Simulation summary

| Compound | Symmetry | Case | Theory | Remark | Result |
|---|---|---|---|---|---|
| Mn3Co20B6 | Fm-3m | - | r²SCAN | - | average volume per atom 10 Å3/atom |
| La4GeTe3 | Pm-3m, cubic | - | r2SCAN+rVV10 | - | magnetic moment 0.0 Bohr magnetons per atom |
| CdPt2Sr2 (001) surface | Immm, orthorhombic | - | r2SCAN+rVV10 | - | workfunction 2.4 eV |
| hafnon (HfSiO4) | - | - | the Bethe-Salpeter equation (on r2SCAN's bands) | - | Bethe-Salpeter binding energy E_b of the first singlet exciton 1.204 eV; exciton singlet–triplet splitting 125.9 meV; energy of the first non-dark singlet exciton relative to the lowest singlet 0.000 meV |
| CdAlBiTe | R3m | - | r²SCAN | without spin-orbit coupling | calculated VBM–CBM gap 0.4 eV |
| 4H-SnS2 | P63mc, hexagonal | carriers: electrons, per-atom: 0.05 | r²SCAN | - | r2SCAN superconducting T_c for n-type doping of 0.05 electrons/atom 7.3 K; anisotropic T_c at a doping of 0.05 electrons per atom (r2SCAN) 7.5 K; λ (r2SCAN, electron doping of 0.05 e/atom) 0.67; logarithmic average phonon frequency ω_log at a doping of 0.05 electrons per atom in r2SCAN 21.2 meV |
| CuY5Te4 | I4/m, tetragonal | - | r²SCAN | - | formation enthalpy -1.3 eV per atom |
| SnHgAg2Te4 (101) surface | I-42m, tetragonal | - | r²SCAN | - | specific surface energy 0.2 J m⁻² |